When a top Pd atom (originally bonded to 4 Cl) carrying 1 Me2amd (the surface has 1 Cl fewer; Me2amd = N,N'-dimethylacetamidinate) on α-phase PdCl2(110) (1.55 nm² cell) is calculated with r2SCAN+rVV10, the Bader charge of the Pd atom is 0.71 e, the total ligand charge from Bader analysis is -0.13 e, the outward displacement Δz of the palladium atom is 0.80 angstrom, the bond length from the Pd atom to its nearest bonded surface atom is 2.31 angstrom and the number of remaining Pd–surface bonds is 3.